DFT results

| crystal | space group | system | method | result |
|---|---|---|---|---|
| H4K2Mg(001) surface | I4/mmm | 13.4 Å thick layer | HSEsol | calculated Eg^dir 3.565 eV |
| GaAl2PSb2 | Imm2 | - | HSE06 | incompressibility 64 GPa |
| AsSb3Sn2Zn2 | C2 | Si at the Sn position, 1 out of 8 | HSE06 | calculated largest gap near EF 0.536 eV; calculated HOMO-LUMO gap 0.536 eV |
| Au4FeMnPd3 | Cm | - | HSE06 | calculated band gap 0.00 eV |